Calculated properties

At the DFT (PBEsol) level, η2-CuAl (initialized in the C2/m phase) shows a smallest separation between any copper atom and another atom of 2.381 Å.